Task: estimate the r²SCAN+rVV10 result for a (100) slab of SnBeP₂ [I4̄2d].
Answer: ionization potential 5.51 eV

Task: estimate the DFT-PBEsol result for a (114) slab of Ni₂Sc₂Si [Immm] (non-spin-polarized).
Answer: surface energy 1.71 J/m²

Q: What does DFT-HSE06 give for MgLiKTe₂ [I4̄m2]?
A: The theoretical band gap is 2.99 eV.

Q: What does DFT-r2SCAN give for the (01-15) surface of BiInTe [P-3m1]?
A: The work function is 3.94 eV.

Task: estimate the DFT-r2SCAN result for a (112) slab of Be₃Ni [I4/mmm] (remark: on (112), O next to Be, H to Be and Ni).
Answer: energy of H2O's fragments side by side in r2SCAN -2.37 eV

Q: What does DFT-HSE06 give for ordered Ba₀.₂₅Sr₁.₇₅Ti₃O₈ [Cm]?
A: The net magnetic moment is 0.00 μB per atom.

Q: What does DFT-PBEsol give for FeHf₄₈Mg₁₅N₁₆ [Fmm2] (remark: the magnetic order is undecided)?
A: The largest atomic moment is 1.50 μB, the magnetisation is 0.00 T, the size of the spin polarisation at Fermi level is 0.00 % and the lead of parallel spins over the best other order is -2 meV per magnetic atom.

Task: estimate the DFT-HSE06 result for Ag2CdSiSe2S2 [C2].
Answer: theoretical least direct gap 1.84 eV, theoretical band gap with spin-orbit coupling 1.68 eV, density 4.98 g/cm³ and energy above competing phases 33 meV/atom

Q: What does DFT-HSE06 give for AlCuSeS [Cc]?
A: The volume is 20.2 Å³ per atom.

Task: estimate the r²SCAN+rVV10, against HSE06's band edges result for a substitutional selenium dopant in rhombohedral C60 polymer (carbon) [R3̄m].
Answer: defect's donor level, below the conduction-band bottom 0.61 eV and defect's deepest level, from the nearer band edge 0.61 eV

Task: estimate the DFT-r2SCAN result for a (100) slab of Ni₄Mg₂C [I4₁/amd] (non-spin-polarized).
Answer: surface energy 1.71 J/m²

Q: What does DFT-r2SCAN give for a (101̄4) slab of Zr₃Hf₂N₄ [P3̄m1]?
A: The work function is 2.55 eV.

Task: estimate the DFT-PBEsol result for Zr₁₅GeO₃₂ [P1].
Answer: density 6.12 g/cm³ and energy above competing phases 43 meV/atom

Task: estimate the r²SCAN+rVV10 result for CsBaNbSe4 [P21/m].
Answer: volume 34.8 Å³ per atom

Q: What does r²SCAN+U ΔSCF, scaled to measurement give for LuYO2F2 [R3m]?
A: The estimated energy of Ce³⁺'s lowest 4f-5d absorption is 3.40 eV.

Task: estimate the DFT-r2SCAN result for a (102) slab of GaTaIr₂ [P4/mmm].
Answer: work function 5.00 eV

Task: estimate the DFT-HSE06 result for MgBiKCl₆ [P3̄1c].
Answer: theoretical least direct gap 5.13 eV

Task: estimate the DFT-r2SCAN result for Hf44AgB90 [Cmmm].
Answer: net magnetic moment 0.00 μB per atom

Task: estimate the DFT-r2SCAN result for the (10-1) surface of Bi4CdO8 [P-1].
Answer: surface energy 0.14 J/m²

Q: What does a learned potential, harmonic, on a structure that the potential relaxed and DFT didn't give for NbScGe [P4/nmm]?
A: The lowest optical phonon at Γ (negative if imaginary) by a learned potential is 125 cm⁻¹, the highest phonon at Γ without the LO shift by a learned potential is 280 cm⁻¹, the lowest phonon among the waves that double the cell (negative if imaginary) by a learned potential is 57 cm⁻¹ and the top of the phonon spectrum by a learned potential is 280 cm⁻¹.

Q: What does r²SCAN+U give for Ti₅FeDyCa₅Si₆O₃₀ [P1]?
A: The shear modulus is 67 GPa and the Young's modulus is 173 GPa.

Task: estimate the DFT-r2SCAN result for Mo₄GaSe₄S₄ [F4̄3m].
Answer: density 5.76 g/cm³, energy above competing phases -23 meV/atom and cohesive energy 4.47 eV/atom

Task: estimate the r²SCAN, of the electrons alone, at long wavelengths result for ordered Ba₀.₅Ca₀.₅O₂ [P1̄].
Answer: birefringence 0.106 and refractive index 1.821

Task: estimate the DFT-r2SCAN result for an isolated Hf impurity in Ti₄BN₂ [Cmcm].
Answer: heat of solution of Hf on Ti's site -0.22 eV, heat of solution of Hf on Ti's site at saturation 0.15 eV and change of volume by one atom of Hf on Ti's site 4.6 Å³